Computed values

| compound | space group | case | theory | remark | result |
|---|---|---|---|---|---|
| the reaction CH3N(CH)NH2* → CH3NCH* + NH2* on Ru(0001) | - | - | RPBE//rev-vdW-DF2 | not checked against measurements | reaction energy at infinite separation of the adsorbed species -1.69 eV |
| aqueous conversion of [Hf(NCS)(OH)3(H2O)2] (distorted octahedral, singlet, ligand bound by 1 N) to [Hf(NCS)(OH)3(H2O)3] (pentagonal bipyramidal, singlet, ligand bound by 1 N) | - | balanced by liquid water; ligand, in any protonation state: thiocyanate | ωB97M-V/SMD//B3LYP-D4 with no outer waters | not checked against measurements | Gibbs energy change under standard-state conditions at 25 °C 27.8 kJ mol⁻¹ |
| gas-phase ion-pair formation e⁻ + In(tBu)2 → In(tBu)⁻ + tBu⁺ + e⁻ | - | - | PBE0-D3(BJ)//ωB97X-D3(BJ) | not checked against measurements | minimum energy thermochemically required for the reaction at 0 K 7.01 eV |
| the gas-phase dissociative ionization e⁻ + HfPhCl3 → HfCl3⁺ + Ph + 2 e⁻ | - | - | B2GP-PLYP-D3(BJ)//ωB97X-D3(BJ) | not checked against measurements | minimum energy thermochemically required for the reaction at 0 K 11.74 eV |
| the aqueous cleavage of the Zr-O bond of ZrF3-OZr(OH)3 (a cluster model of ZrO2) by H3PO4 | - | 3 further explicit waters, etchant at 1 mol/L, a path on which the metal first binds the new group | PBE0-D3(BJ)/SMD//B3LYP-D4 | this method missed its lab check; includes the metal's uptake of water; the metal may hold too few waters; forms with a further bridge, which can be much lower, were left out | reactant-complex free energy at 25 °C, referenced to the free reactants -78.4 kJ mol⁻¹; first transition-state free energy referenced to the reactants at infinite separation (zirconium–oxygen bond formation, 25 °C) -57.5 kJ mol⁻¹; G(first intermediate) − G(separated reactants) at 25 °C (intermediate with the bond intact and a new non-water group on the metal) -108.5 kJ mol⁻¹; Gibbs free energy of TS2 (2 H transfers) relative to the separated reactants at 25 °C -79.3 kJ mol⁻¹; free energy of intermediate 2, with the bond unbroken and a new non-aqua ligand on the metal centre, relative to the isolated reactants at 25 °C -108.7 kJ mol⁻¹; Gibbs energy of the third activated complex (Zr-O bond forming) minus the summed Gibbs energies of the individual reactants at 25 °C -81.1 kJ mol⁻¹ |
| diamond cubic Si | Fd-3m | complex formed by a substitutional N atom and a substitutional Ge atom, global-minimum configuration found for each charge state | DD-r2SCAN | - | minimum principal component of the elastic dipole tensor for q = 0 (positive = expansive) -16.0 eV; second-largest principal component of the elastic dipole tensor for charge state 0 (positive if the defect expands the lattice) -16.0 eV; elastic dipole tensor, max. principal value (q = 0, > 0 for expansion) 0.2 eV |
| InGaZnO4 | P2/m | Zn on In's site, Ga and Zn ordered in rows, charge +1, spin 1, on the In site with 6 O at a mean 2.19 Å, about Cs symmetry, nucleus: Zn with 6 O at 2.05 to 2.24 Å, part of the defect, 2.09 Å from the atom with the most spin | HSE06 | the isotropic part lacks core polarization | isotropic hyperfine coupling constant of ⁶⁷Zn -48.7 MHz; ⁶⁷Zn anisotropic hyperfine constant b (A∥ = a + 2b) -3.51 MHz |
| CH3C(CH2)CH3 adsorbed on Si-terminated TaSi2(10-12) | - | - | r2SCAN+rVV10//rev-vdW-DF2 | the same calculation in rev-vdW-DF2 missed its lab check | adsorption energy, with more negative values meaning stronger binding -1.12 eV; formation energy relative to CH4(g) and H2(g) 2.58 eV |
| eta2-CuAl | - | - | r2SCAN with spin–orbit coupling | not checked against measurements | ρxx λ along a in the constant-mean-free-path approximation 14.8 ×10⁻¹⁶ Ω m²; ρ·λ figure of merit along b (yy, constant mean free path) 11.0 ×10⁻¹⁶ Ω m²; (ρλ)_zz, constant mean free path 12.0 ×10⁻¹⁶ Ω m²; resistivity–mean free path product ρλ, xz component, constant-λ approximation 1.96 ×10⁻¹⁶ Ω m²; directionally averaged resistivity–mean free path product, constant-λ approximation 12.3 ×10⁻¹⁶ Ω m² |
| unsupported (100) slab of rutile SnO2 (space group P42/mnm) containing 6 cation layers | - | lateral cell dimensions optimized, as-cut areas used, no adsorbates | r2SCAN+rVV10 | not checked against measurements; the k-mesh can miss a band edge | bulk-referenced electron affinity (average of the two surfaces) 6.70 eV |
| amorphous HfO2 with 6.7 OH per 100 Å² of surface | - | reaction O-H* + Hf(MeCp)2Me(OMe) → O-Hf(MeCp)2(OMe)* + CH4 (Hf(MeCp)2Me(OMe) = methoxo(methyl)bis(methylcyclopentadienyl)hafnium), 1.19 nm² supercell, gas pressure 10 Pa | transition-state theory on r2SCAN+rVV10 | not checked against measurements; one patch of a glass that a learned potential made; with estimated vibrations | Arrhenius activation energy for product desorption into the gas phase at 250 °C 0.29 eV; log10 of the prefactor of desorption of the gaseous product in s⁻¹ at 250 °C 15.7; log10 of the desorption rate constant of the gaseous product in s⁻¹ at 250 °C 12.9 |
| H2 adsorbed on the Si-terminated (10-11) surface of hexagonal MoSi2 | - | - | r2SCAN+rVV10//rev-vdW-DF2 | the same calculation in rev-vdW-DF2 missed its lab check | adsorption energy, with more negative values meaning stronger binding -0.05 eV |
| 3C-SiC | - | C-site Mo, charge state +2, off-center Mo, free-carrier scattering neglected, defect concentration 1×10²⁰ cm⁻³ | HSE06 (partly with r2SCAN force constants) + T-matrix and Boltzmann transport | the same calculation in r2SCAN missed its lab check on dopants that give free carriers; the defect's scattering is probably a little low; may not be converged in the phonon mesh; from a small supercell, whose images affect the defect strongly | κ_lat at 300 K with the defect modeled as a pure force-constant perturbation 211 W/(m·K) |
| second transition state in the aqueous cleavage of the Si-O bond of Si(OSiH3)2(CH3)-OSiH3 (a cluster model of a low-k organosilicate) by water (helped by ethylenediamine) | - | 3 further explicit waters, etchant at 1 mol/L, associative path; at this point: Si-O breaks | B3LYP-D4/C-PCM | - | internuclear distance of the scissile Si–O bond to the leaving group 2.332 Å; absolute value of the imaginary frequency 121 1/cm |
| reaction Ir(Me-amd)(CO)2(g) → Ir(s) + 1/2 CH3CHNCH3(g) + 1/2 CH3NCCH2(g) + CH2NH(g) + 2 CO(g) | - | Me-amd: N,N'-dimethylacetamidinate | rev-vdW-DF2 | this method missed its lab check, putting depositions too far uphill | electronic contribution to the reaction energy 3.10 eV; Gibbs reaction energy at 200 °C, all gases at 1 bar each 0.73 eV; Gibbs reaction energy at 300 °C, all gases at 1 bar each 0.29 eV; Gibbs reaction energy at 400 °C, all gases at 1 bar each -0.14 eV |
| orthorhombic Pca2_1 ZrO2 with La and Ga on 3.12% and 3.12% of the cation sites and compensating V_O on 1.56% of the O sites | - | zero pressure, single Zr30LaGaO63 SQS realization, uniform (no nucleation or domain walls) switching through the tetragonal phase | PBEsol | not checked against measurements | ferroelectric switching barrier 23.7 meV per formula unit; energy offset of the reversed-polarization state from the starting state, without dopant migration 16.6 meV per formula unit; spontaneous polarisation along c, taken as half the switched charge 48.0 μC/cm² |
| one H2S molecule on free-standing monolayer h-BN with a six-atom hole (one ring) whose 6 rim atoms each carry one H | - | - | r2SCAN+rVV10 | - | ZPE corr. at the pass-through TS vs. free gas 0.096 eV |
| ZrO2 with the monoclinic P21/c structure and 6.25% cationic substitution by Si | - | 0% biaxial strain relative to the polar phase's (111) plane, lowest-energy orientation for this phase, one Zr30Si2O64 SQS cell | r²SCAN | not checked against measurements; the monoclinic phase is strongly distorted | calculated electronic band gap (counting any defect levels) 4.58 eV |
| hydroxylated (101) surface of α-cristobalite SiO2, 4.9 OH nm⁻², all single silanols | - | reaction O-WCl4* + H2O → O-WCl3(OH)* + HCl (co-reactant's ligand exchange; following O-H* + WCl5 → O-WCl4* + HCl; the grafted W is bonded to one O and one OH of the surface), periodic surface cell, 1.63 nm² | rev-vdW-DF2//r2SCAN+rVV10 | r2SCAN+rVV10 missed its lab check on barriers; the saddle may be that of another motion | activation energy from the adsorbed state 1.04 eV; ETS relative to separated reactants -0.19 eV; energy barrier of the reverse surface reaction, from adsorbed products 0.01 eV; overall energy barrier including desorption (largest rise from any state to a later one) 1.41 eV |
| gas-phase reaction HfMe4 + H2S → HfMe3(SH) + CH4 | - | - | transition-state theory on CCSD(T)//PBE0-D3(BJ) | not checked against measurements; the barrier from the reactants' complex may be much higher | log10 k_eff (s⁻¹) per molecule at 100 Pa co-reactant pressure and 200 °C 0.0; log10 k_eff (s⁻¹) per molecule at 100 Pa co-reactant pressure and 300 °C 0.6; log10 k_eff (s⁻¹) per molecule at 100 Pa co-reactant pressure and 400 °C 1.0 |
| an isolated pair of neutral He and Al atoms | - | lowest electronic state found, positive if the Al end is positive | scalar-relativistic r2SCAN | - | electric dipole moment μ(r = 0.25 Å) -0.09 D; electric dipole moment μ(r = 0.3 Å) 0.00 D; electric dipole moment μ(r = 0.35 Å) 0.12 D; electric dipole moment μ(r = 0.4 Å) 0.17 D; electric dipole moment μ(r = 0.45 Å) -1.62 D; electric dipole moment μ(r = 0.5 Å) -1.74 D |
| D513 Ni2Al3(11-20) / 7.4 O atoms per nm² / D513 Ni2Al3(11-20) junction | - | stack order bottom → top, close-packed rows ∥ | r²SCAN | an idealized interface; a lower structure may exist | areal Bader charge density of the O -13.2 e/nm² |
| amorphous oxide with a metal composition of In:Ga:Zn = 1:3:2 | - | O atom (bonded to 1 In, 1 Ga and 2 Zn; 3.03 Å from the defect) at an O vacancy holding one H (charge -1; as H on metal; the missing O was bonded to 2 In and 1 Ga; nearest metals In at 1.4 Å, In at 1.8 Å, Ga at 2.3 Å, Zn at 3.4 Å and Zn at 3.4 Å) | r²SCAN | such values missed their lab check; a learned potential made the glass; metals trap two of the electrons, and in HSE06 such forms are almost never as stable as charge +1 | ¹⁷O quadrupolar coupling constant C_Q -3.50 MHz; electric-field-gradient (EFG) asymmetry η 0.77 |
| gaseous InMe(NHtBu) | - | name: (tert-butylamido)(methyl)indium | binary-encounter-Bethe (BEB) theory on Hartree-Fock orbitals with an ωB97M-V threshold | not checked against measurements | maximum total electron-impact ionization cross section 20.2 Å²; electron energy at the peak of the ionisation cross section 74 eV |
| formation of iPr-amd* and SiCl* from SiClN(C(CH3)(NCH(CH3)2))(CH(CH3)2)* on the CoSi2(111) surface terminated by Si atoms | - | iPr-amd: N,N'-diisopropylacetamidinate | RPBE//rev-vdW-DF2 | - | activation energy from the adsorbed reactant 1.45 eV |
| interstitial H at the coincidence interface of NiAl(110) with O-terminated α-quartz SiO2(0001) | - | one solute atom per 1.74 nm², matched at 15:8 surface cells, rotated by 30°, SiO2 strained by 2.9% and 0.8% | r²SCAN | not checked against measurements; an idealized interface, with no sites tried inside the SiO2; the partner has distorted; the conductor would break within itself first; the fracture surfaces are metastable; the bare oxygen-rich face may have a lower form | free-surface segregation energy from an interstitial site in bulk NiAl (negative if bound), solute on the NiAl fracture surface -1.49 eV |
| wurtzite-type Al0.75Sc0.25N doped with zinc on 2.08% of the cation sites and oxygen on 2.08% of the anion sites | - | unstressed single-domain crystal, disorder represented by a single Al35Sc12ZnN47O quasirandom cell | r²SCAN | not checked against measurements | piezoelectric stress constant e33 2.16 C/m2; piezoelectric stress constant e31 -0.69 C/m2; piezoelectric stress constant e15 -0.27 C/m2; e31,eff of a substrate-clamped thin film -1.78 C/m2 |
| the aqueous equilibrium [Mo(OH)3(H2O)3]⁺ ⇌ [Mo(OH)4(H2O)2] + H⁺ | - | - | r2SCAN-D4/SMD//B3LYP-D4 with 12 explicit outer waters | the same calculation in ωB97M-V/SMD missed its lab check; the method's mean absolute error on like measurements is 2.6 log units | dissociation constant (pKa, 25 °C) 4.0 |
| amorphous oxide with a metal composition of In:Ga:Zn = 2:1:3 | - | In atom (with a share of the trapped electrons; neighbours O at 2.14, 2.21 and 2.30 Å; nearest metal Zn at 2.83 Å; 2.73 Å from the defect) at interstitial H (charge -1; as a hydroxyl; nearest metals Zn at 2.5 Å, Zn at 2.5 Å, Zn at 2.6 Å, In at 2.7 Å and In at 2.7 Å) | r²SCAN | a learned potential made the glass; metals trap two of the electrons, and in HSE06 such forms are almost never as stable as charge +1; includes a lasting rearrangement of the glass | excess s-electron population in the atomic sphere over that of the same atom in the absence of the defect 0.22 |
| W(110) with 3.5×10¹⁴ Cl/cm² on its terrace | - | etch step *WOCl2 + *Cl → WOCl3(g) (the W is an adatom, and takes Cl from the terrace), 1.13 nm^2 surface supercell | r2SCAN+rVV10 | not checked against measurements; a higher saddle may lie on the way | reaction barrier 0.66 eV |
| model 2 of the GeO2/Ge(001) interface | - | mean line of the regular O atoms inside the amorphous GeO2 in a stack | HSE06 ΔSCF | one small model of the interface | E_VBM(Ge) − ECL(O 1s), calibrated to one experimental line 531.27 eV |
| a-Al2SiO5 | - | one He atom, at the bottleneck of one simulation cell, within a ring of 2 Al, 3 Si and 5 O, centered 1.67 Å from the nearest atom of the unperturbed glass, shortest contact He···O 2.08 Å | PBE0-D3(BJ) on r2SCAN+rVV10 geometries | not checked against measurements; a learned potential made the glass | ETS − E_gas for permeation (TS: highest point of the easiest path through the glass, gas: free-gas reference state) 0.92 eV; bottleneck energy of the easiest diffusion path through the glass, relative to the most stable site 0.86 eV |